First-principles data

A (001) film of Ni2Nb (~11 Å thick, indexed on the ordered crystal's axes, outermost Nb replaced by V) was studied in PBEsol, where its average nearest-neighbor distance ⟨d_NN⟩ equals 2.445 Å, its thickness excluding van der Waals radii equals 8.491 Å and its nearest-neighbor distance between a substituted site and the rest of the film equals 2.409 Å.

Within r2SCAN, the (100) surface of BiF3 (Cmcm) (9.5 Å film) is found to have an average nearest-neighbor distance ⟨d_NN⟩ of 2.233 Å, a slab thickness between the outermost nuclei of 7.559 Å and a smallest interatomic separation of 2.160 Å.

Within r2SCAN, CuPt3Mn(001) surface (Cmcm, No. 63) (film thickness 5.8 Å) (remark: not the ground state) is found to have an average nearest-neighbor distance ⟨d_NN⟩ of 2.632 Å, a slab thickness between the outermost nuclei of 4.069 Å and a smallest interatomic separation of 2.589 Å.

Within r2SCAN, Sn2HfMg(10-10) surface (R-3m, No. 166) (film thickness 4.8 Å) is found to have an average nearest-neighbor distance ⟨d_NN⟩ of 2.972 Å, a slab thickness between the outermost nuclei of 4.766 Å and a smallest interatomic separation of 2.822 Å.

Ga3Pt2Mg4(100) surface (C2/m, No. 12) (film thickness 13.6 Å) was studied in r2SCAN, where its average nearest-neighbor distance ⟨d_NN⟩ equals 2.632 Å, its slab thickness between the outermost nuclei equals 12.23 Å and its smallest interatomic separation equals 2.560 Å.

The (100) surface of Pd7Cu5 (C2/m) (3.6 Å film) was studied in r2SCAN, where its average nearest-neighbor distance ⟨d_NN⟩ equals 2.510 Å, its slab thickness between the outermost nuclei equals 2.405 Å and its smallest interatomic separation equals 2.421 Å.

MoW4Nb(100) surface (C2/m, No. 12) (film thickness 11.7 Å) was studied in r2SCAN, where its average nearest-neighbor distance ⟨d_NN⟩ equals 2.641 Å, its slab thickness between the outermost nuclei equals 10.09 Å and its smallest interatomic separation equals 2.545 Å.

Within r2SCAN, Zn2Rh2Sr(100) surface (I4/mmm, No. 139) (film thickness 8.5 Å) is found to have an average nearest-neighbor distance ⟨d_NN⟩ of 2.588 Å, a slab thickness between the outermost nuclei of 6.422 Å and a smallest interatomic separation of 2.421 Å.

The (100) surface of AlBAs2 (P-4m2) (16.4 Å film) was studied in r2SCAN, where its average nearest-neighbor distance ⟨d_NN⟩ equals 2.217 Å, its slab thickness between the outermost nuclei equals 15.67 Å and its smallest interatomic separation equals 2.007 Å.

Within PBEsol, Ga2Au8Sc(010) surface (P-1, No. 2) (film thickness 9.8 Å) is found to have an average nearest-neighbor distance ⟨d_NN⟩ of 2.649 Å, a slab thickness between the outermost nuclei of 8.502 Å and a smallest interatomic separation of 2.537 Å.

Within r2SCAN, the (101) surface of Sc3Zn2In (P4/mmm) (9.5 Å film) is found to have an average nearest-neighbor distance ⟨d_NN⟩ of 2.856 Å, a slab thickness between the outermost nuclei of 8.389 Å and a smallest interatomic separation of 2.742 Å.

Within PBEsol, a (101) film of In4AuRh (thickness ≈ 7 Å, indexed as {111} in the underlying cubic cell, Tl substituted for the outermost In) is found to have an average nearest-neighbor distance ⟨d_NN⟩ of 2.722 Å, a thickness excluding van der Waals radii of 6.109 Å and a nearest-neighbor distance between a substituted site and the rest of the film of 2.774 Å.